Calculated properties

Formula, Space group, Case, lab value, Method, Remark, Result
Na6SnWO8, P2, -, -, DFT-PBEsol, -, a-axis lattice constant 5.451 Å; unit-cell parameter b 6.601 Å; c-axis length 5.783 Å; D_calc 4.814 g/cm³; average nearest-neighbor distance 2.087 Å; conventional unit-cell parameter β 109.5 °
ordered PbSn2S0.5Se2.5, #8, uniaxial strain ε = -0.5% along [001], -, HSE06@PBE, "doubtful: the step to a band edge, which was taken from another method's bands, may not hold here", calculated minimum vertical band gap 0.273 eV
Cd3STe2, #156, -, -, PET-OMAD-S+D3(BJ) (machine-learned potential), -, shear modulus (VRH average) 14.11 GPa; Young's modulus (Voigt–Reuss–Hill average) 38.67 GPa; stiffness matrix element C11 72.76 GPa; stiffness matrix element C12 38.84 GPa; stiffness matrix element C13 36.08 GPa; stiffness matrix element C33 80.04 GPa
ordered InTe0.125S0.125Se0.75, #160, -, -, PBE+D3(BJ), -, a-axis lattice constant 8.099 Å; c-axis length 25.13 Å; D_calc 5.415 g/cm³; average nearest-neighbor distance 2.646 Å; shortest Te–neighbor distance in the first coordination shell 2.816 Å; longest center-to-vertex distance in the Te coordination polyhedron 2.816 Å
AgCl, #194, -, "AgCl (phase not stated): smallest direct gap = 5.46 eV (4.2 K, exciton peak plus binding energy, optical absorption)", DFT-PBE, -, calculated minimum vertical band gap 1.639 eV
IrSi2, #225, uniaxial strain ε = -2.4% along [001], -, optB88-vdW, -, lowest q = 0 optical phonon frequency ν_opt (minus sign if imaginary) 241.2 cm^-1
ordered PbHf0.5Ti0.5O3, #123, -, -, DFT-PBEsol, -, calculated minimum vertical band gap 1.645 eV
21R-SiC, -, biaxially strained by -1.6% in the (0001) plane, -, PET-MAD-S 1.6 (machine-learned potential), -, "E_strained − E_unstrained 9.325 meV/atom; average in-plane normal stress (+ tensile, − compressive) -9.330 GPa"